Calculated properties

Formula, Space group, Functional, Result
HfZr12Al3 intermetallic, P4/mmm, DFT (r2SCAN), bulk modulus 98 GPa
TaBaAsO6, P312, DFT (r2SCAN), hole mass (in the ab plane) 2.9 m_e; hole mass (along c) 1.4 m_e